First-principles data

crystal, symmetry, system, functional, remark, result
Li₂Mg₃F₈, P4₃2₁2, -, r2SCAN+rVV10, -, calculated density 2.70 g cm⁻³; decomposition energy (negative if stable) 126 meV atom⁻¹; cohesive energy (E_coh) 4.75 eV/atom
Zr₃BN, Cmcm, -, r2SCAN meta-GGA, -, magnetization M 0.00 μB/atom
Mg₁₆TeSe₁₂S₃, P6₃/mmc, "ion: Mg, by: vacancy, directions: 1", "a search for hops corrected in HSE06 (with a learned potential, which alone relaxed some or all structures)", -, HSE06 migration energy for vacancy-mediated Mg diffusion along the most favorable pathway 0.12 eV
RbKCu₂Te₂, Cm, hydrogen interstitial (Hᵢ), "r2SCAN, against HSE06's band edges", -, depth of the defect's deepest level from the nearer band edge 0.13 eV; acceptor energy level EA measured from the top of the valence band 0.13 eV
La₄Mo₃O₁₂, P1̄, -, r2SCAN+U, -, K0 159 GPa
LiGeO₂F, C2/m, -, r2SCAN+rVV10, -, calculated density 4.63 g cm⁻³; decomposition energy (negative if stable) 72 meV atom⁻¹; cohesive energy (E_coh) 4.80 eV/atom
Co3Sb, Cmcm, -, r2SCAN meta-GGA, -, shear modulus μ 54 GPa; E 143 GPa
La₂YSi₂, P4/mbm, -, r2SCAN meta-GGA, the magnetic order is undecided, magnetization M 0.12 μB/atom